- N on S's site beside N on S's site across the layer in free-standing monolayer 2H-MoS2: r²SCAN+rVV10 (remark: not checked against measurements) neutral formation energy with elemental references N2 gas and α-sulfur 3.44 eV
- indium adatom on a free-standing trigonal-prismatic (2H) WSe2 monolayer: HSE06 (remark: not checked against measurements) neutral defect formation energy relative to bulk In 1.76 eV